Nd3PS2 [Immm] by r2SCAN => density 5.96 g/cm^3, formation energy with respect to competing phases -4 meV atom⁻¹, DOS(EF) 0.36 per eV per atom
Ba2Sn2Bi [Immm] by r²SCAN+rVV10 => density 6.53 g/cm^3, formation energy with respect to competing phases 127 meV atom⁻¹, cohesive energy 3.54 eV atom⁻¹, DOS(EF) 0.64 per eV per atom
YGa6 [P4/nbm] by r2SCAN => density 6.38 g/cm^3, formation energy with respect to competing phases -8 meV atom⁻¹, cohesive energy 3.37 eV atom⁻¹, DOS(EF) 0.14 per eV per atom
ErFe2Al [Pmma] by r2SCAN => density 7.53 g/cm^3, formation energy with respect to competing phases -2 meV atom⁻¹, DOS(EF) 0.48 per eV per atom
P2Se5 [P2_1/c] by r²SCAN+rVV10 => density 4.05 g/cm^3, formation energy with respect to competing phases 25 meV atom⁻¹, cohesive energy 2.97 eV atom⁻¹
double perovskite Ca2InTaO6 by r2SCAN => density 6.28 g/cm^3, formation energy with respect to competing phases -12 meV atom⁻¹, cohesive energy 6.14 eV atom⁻¹
GdZn3N3 [P6_3/mmc] by r2SCAN => density 7.49 g/cm^3, formation energy with respect to competing phases -42 meV atom⁻¹, cohesive energy 3.83 eV atom⁻¹
Y3O4Cl [Cmcm] by r2SCAN => density 4.48 g/cm^3, formation energy with respect to competing phases 13 meV atom⁻¹, cohesive energy 6.83 eV atom⁻¹
La2PbSi2 [Cmmm] by r2SCAN => density 6.85 g/cm^3, formation energy with respect to competing phases -18 meV atom⁻¹, cohesive energy 4.78 eV atom⁻¹, DOS(EF) 0.49 per eV per atom
CsCl-type InTe by r2SCAN => density 7.01 g/cm^3, formation energy with respect to competing phases 376 meV atom⁻¹, DOS(EF) 0.60 per eV per atom; vs lab value: InTe (I4/mcm): density 6.29 g/cm³ (298 K)
HgNO2 [P21/c] by r²SCAN+D4 => density 6.15 g/cm^3, formation energy with respect to competing phases 145 meV atom⁻¹
B2 AgF by r2SCAN => density 7.97 g/cm^3, formation energy with respect to competing phases 15 meV atom⁻¹, DOS(EF) 0.03 per eV per atom; vs lab value: AgF (rock salt (B1), Fm-3m): density 7.076 g/cm³
Pm4HgS2 [Cmcm] by r²SCAN+rVV10 => density 7.49 g/cm^3, formation energy with respect to competing phases 8 meV atom⁻¹, DOS(EF) 0.60 per eV per atom
NiNbO3 [P-1] by r²SCAN+U => density 6.07 g/cm^3, formation energy with respect to competing phases 204 meV atom⁻¹
SnSiTe3 [P2_1/c] by r2SCAN => density 4.73 g/cm^3, formation energy with respect to competing phases 51 meV atom⁻¹, cohesive energy 3.08 eV atom⁻¹
Mn5Co6As [Cmmm] by r2SCAN => density 8.41 g/cm^3, formation energy with respect to competing phases 41 meV atom⁻¹, cohesive energy 4.12 eV atom⁻¹, DOS(EF) 0.55 per eV per atom
Zn4TeSe3 [I-42m] by r²SCAN+rVV10 => density 5.47 g/cm^3, formation energy with respect to competing phases 14 meV atom⁻¹, cohesive energy 2.91 eV atom⁻¹
Mg2NbN3 [C2/c] by r2SCAN => density 4.14 g/cm^3, formation energy with respect to competing phases -165 meV atom⁻¹, cohesive energy 5.28 eV atom⁻¹
ZrSe3 [P2_1/m] by r²SCAN+rVV10 => density 5.66 g/cm^3, formation energy with respect to competing phases -62 meV atom⁻¹, cohesive energy 4.76 eV atom⁻¹
HfVAs [Pnma] by r2SCAN => density 10.43 g/cm^3, formation energy with respect to competing phases -84 meV atom⁻¹, cohesive energy 5.52 eV atom⁻¹, DOS(EF) 0.37 per eV per atom
Lu3Ru2Ge3 [Cmcm] by r2SCAN => density 10.35 g/cm^3, formation energy with respect to competing phases -4 meV atom⁻¹, cohesive energy 5.48 eV atom⁻¹, DOS(EF) 0.33 per eV per atom
Y4TiN5 [I4/mmm] by r2SCAN => density 5.76 g/cm^3, formation energy with respect to competing phases 120 meV atom⁻¹, cohesive energy 6.35 eV atom⁻¹, DOS(EF) 0.17 per eV per atom
EuGd3S4 [R-3m] by r2SCAN => density 6.93 g/cm^3, formation energy with respect to competing phases 1 meV atom⁻¹, cohesive energy 5.57 eV atom⁻¹, DOS(EF) 0.42 per eV per atom
wurtzite ZnTe [P63mc] by r²SCAN+rVV10 => density 5.68 g/cm^3, formation energy with respect to competing phases 6 meV atom⁻¹, cohesive energy 2.60 eV atom⁻¹; vs lab value: ZnTe (F-43m): cohesive energy 107 kcal/mol; ZnTe (sphalerite, F-43m): density 5.68 g/cm³